Computed values

formula	space group	theory	result
MgMn5Ti(PO4)6	P1	r2SCAN+U	DOS effective mass md* of the conduction band 7.8 m_0; Nc at room temperature 5.4e+20 cm^-3; separation between the lowest conduction band and the next one of the same spin 0.92 eV; energy separation to the opposite-spin conduction band minimum 0.53 eV; effective mass of holes 13 m_0; mh* (DOS) 6.5 m_0
SrIrIO6	P312	r2SCAN meta-GGA	DOS effective mass md* of the conduction band 1.3 m_0; Nc at room temperature 3.7e+19 cm^-3; spacing of the two lowest CBs 2.05 eV; effective mass of holes 5.9 m_0; mh* (DOS) 10 m_0; hole effective density of states (Nv) at room temperature 8.4e+20 cm^-3
MnMgLa2Sr2O8	P4/mmm	r2SCAN+U	DOS effective mass md* of the conduction band 0.96 m_0; Nc at room temperature 2.4e+19 cm^-3; separation between the lowest conduction band and the next one of the same spin 1.07 eV; effective mass of holes 1.7 m_0; mh* (DOS) 6.8 m_0; hole effective density of states (Nv) at room temperature 4.4e+20 cm^-3
Cs2Na2ThSe4	C2/m	r2SCAN+rVV10	DOS effective mass md* of the conduction band 1.9 m_0; Nc at room temperature 6.5e+19 cm^-3; spacing of the two lowest CBs 0.75 eV; effective mass of holes 2.3 m_0; mh* (DOS) 3.6 m_0; hole effective density of states (Nv) at room temperature 1.7e+20 cm^-3